Computed values

ordered Mg$_{2.5}$Zn$_{0.5}$Ga$_2$ (space group P4/mmm, no. 123), (110) surface plane, 9.3 Å thick film by r2SCAN meta-GGA -> density of states within about 0.2 eV of the Fermi level 0.364 states/eV per atom
Ca5ZnIn4, (110) film, about 8 Å thick, with Cd for the outermost In by DFT (PBEsol) (remark: doubtful) -> density of states within about 0.2 eV of the Fermi level 0.721 states/eV per atom
La$_3$Ga$_3$Ge (space group Imm2, no. 44), (010) surface plane, 6.6 Å thick film by DFT (PBEsol) -> density of states within about 0.2 eV of the Fermi level 0.986 states/eV per atom
PdAgF$_4$, slab model of the (100) surface, ~11 Å slab cut parallel to the {110} planes of the tetragonal parent structure by DFT (PBEsol) -> density of states within about 0.2 eV of the Fermi level 0.345 states/eV per atom
Ba$_2$LaAg$_6$, slab model of the (10$\bar{1}$0) surface, t$_{film}$ ≈ 7 Å, surface ∥ parent {11-20}_hex, Au replacing the outermost Ag by HSE06 hybrid DFT (remark: doubtful) -> density of states within about 0.2 eV of the Fermi level 0.566 states/eV per atom
MgLaGa$_2$Al (space group I$\bar{4}$m2, no. 119), (100) surface plane, 8.6 Å thick film by r2SCAN meta-GGA -> density of states within about 0.2 eV of the Fermi level 0.534 states/eV per atom
FeCoPt$_4$Ni$_2$ (space group I4/mmm, no. 139), (100) surface plane, 5.7 Å thick film by HSE06 hybrid DFT -> density of states within about 0.2 eV of the Fermi level 0.392 states/eV per atom, spin polarisation near the Fermi level -42.40 %, largest spin moment on one atom 3.679 μB
TaMo (space group P4mm), (110) surface, 6.8 Å film by r2SCAN meta-GGA -> density of states within about 0.2 eV of the Fermi level 1.087 states/eV per atom
TiTaWRu (space group P4mm), (110) surface, 13.3 Å film by mTASK -> density of states within about 0.2 eV of the Fermi level 0.729 states/eV per atom
La$_4$Zn$_2$In (space group R$\bar{3}$m, no. 166) by WC -> density of states within about 0.2 eV of the Fermi level 1.079 states/eV per atom
VW$_3$N$_4$ (space group Imm2, no. 44) by OFR2 -> density of states within about 0.2 eV of the Fermi level 0.512 states/eV per atom
In$_4$GaTe$_3$Se$_2$ (space group R$\bar{3}$m, no. 166), (11$\bar{2}$0) surface plane, 8.4 Å thick film by r2SCAN+SOC -> density of states within about 0.2 eV of the Fermi level 0.262 states/eV per atom
TaNb2W8 (space group C2/m), (001) surface, 13.7 Å film by vdW-DF-cx -> density of states within about 0.2 eV of the Fermi level 0.740 states/eV per atom
SrPd$_2$P$_4$ (space group I4/mmm, no. 139), (100) surface plane, 13.8 Å thick film by r2SCAN meta-GGA -> density of states within about 0.2 eV of the Fermi level 0.089 states/eV per atom
Mg$_3$Ga, slab model of the (111) surface, approximately 12 Å thick by HISS (remark: doubtful) -> density of states within about 0.2 eV of the Fermi level 0.320 states/eV per atom
ScZr$_2$Zn$_6$ (space group P6/mmm, no. 191) by HSE06 hybrid DFT -> density of states within about 0.2 eV of the Fermi level 0.463 states/eV per atom
Co$_2$AgCu (space group I4/mmm, no. 139), (100) surface plane, 7.1 Å thick film by DFT (PBEsol) -> density of states within about 0.2 eV of the Fermi level 1.121 states/eV per atom, spin polarisation near the Fermi level -76.93 %, largest spin moment on one atom 1.879 μB
Zr2Rh2In (space group P4/mbm), (100) surface, 11.2 Å film by DFT (PBEsol) -> density of states within about 0.2 eV of the Fermi level 0.565 states/eV per atom
V$_7$W$_6$ (space group R$\bar{3}$m, no. 166), (10$\bar{1}$1) surface plane, 4.2 Å thick film by HSE06 hybrid DFT -> density of states within about 0.2 eV of the Fermi level 0.844 states/eV per atom
MgCu5 (space group R32), (10-10) surface, 7.8 Å film by BEEF-vdW -> density of states within about 0.2 eV of the Fermi level 0.331 states/eV per atom
La$_3$FeGa$_3$Ge$_2$ (space group P$\bar{6}$2m, no. 189), (10$\bar{1}$0) surface plane, 6.2 Å thick film by r2SCAN meta-GGA -> density of states within about 0.2 eV of the Fermi level 0.967 states/eV per atom
Sr$_4$Ca$_3$ (space group I4/mmm, no. 139) by HSE06 hybrid DFT -> density of states within about 0.2 eV of the Fermi level 1.221 states/eV per atom
Mn$_3$Ga$_2$Al$_2$ (space group C2/m, no. 12), (100) surface plane, 4.0 Å thick film by HISS -> density of states within about 0.2 eV of the Fermi level 0.464 states/eV per atom, spin polarisation near the Fermi level -25.17 %, largest spin moment on one atom 4.336 μB
Ba$_2$LaRhO$_6$ (space group Fm$\bar{3}$m, no. 225) by DFT (PBEsol) -> density of states within about 0.2 eV of the Fermi level 0.385 states/eV per atom, spin polarisation near the Fermi level -84.93 %, shear modulus (Hill average) 45.01 GPa, Young's modulus (Hill average) 121.6 GPa, elastic constant C11 273.2 GPa, elastic constant C12 66.75 GPa
TaW$_4$Mo (space group P2$_1$/m, no. 11), (001) surface plane, 15.5 Å thick film by r2SCAN meta-GGA -> density of states within about 0.2 eV of the Fermi level 0.490 states/eV per atom
HfPtNiIn, (110) film, about 9 Å thick, with Sn for the outermost In by r2SCAN meta-GGA -> density of states within about 0.2 eV of the Fermi level 0.621 states/eV per atom
Y2ZrIr3 (space group P63/mmc), (10-10) surface, 4.9 Å film by r2SCAN meta-GGA -> density of states within about 0.2 eV of the Fermi level 0.960 states/eV per atom
MgYAuCu (space group F$\bar{4}$3m, no. 216) by mBEEF -> density of states within about 0.2 eV of the Fermi level 0.589 states/eV per atom, mean Fermi velocity 6.188 10⁵ m/s
PuRh3 (space group Pm-3m), (111) surface, 9.1 Å film by SOGGA -> density of states within about 0.2 eV of the Fermi level 4.437 states/eV per atom
ScZrZn$_2$ (space group Cmcm, no. 63), (010) surface plane, 14.0 Å thick film by r2SCAN+D3(BJ)-ATM -> density of states within about 0.2 eV of the Fermi level 0.821 states/eV per atom
VSn (space group I4/mmm, no. 139) by DFT (PBEsol) -> density of states within about 0.2 eV of the Fermi level 0.742 states/eV per atom, mean Fermi velocity 3.092 10⁵ m/s
Sc3Zn4Al2 (space group C2/m), (110) surface, 7.7 Å film by DFT (PBEsol) -> density of states within about 0.2 eV of the Fermi level 0.865 states/eV per atom